Simulation summary

MEAM (force field) gives Fe₇Co (Im-3m) ([110] axis strained uniaxially by -2%) an elastic strain energy of 3.190 meV/atom and a stress along the uniaxial loading direction (positive for tension) of -4.267 GPa.
PBEsol gives BaPbSn₂O₆ (P4/mmm) (uniaxially strained by +1% along [100], zero transverse strain) an elastic strain energy of 0.998 meV/atom and a stress along the uniaxial loading direction (positive for tension) of 2.677 GPa.
PET-OMat-S (machine-learned potential) predicts that NbCoAl (Amm2) ([010] axis strained uniaxially by +1%) has an elastic strain energy of 1.077 meV/atom and a stress along the uniaxial loading direction (positive for tension) of 2.481 GPa.
Stillinger-Weber (force field) predicts that a sheet of ordered W₀.₅Mo₀.₅Se₁.₅Te₀.₅ (uniaxially strained by -1.5% along a shortest lattice vector) has an elastic strain energy of 2.478 meV/atom and a uniaxial membrane stress (negative in compression) of -1.626 N/m.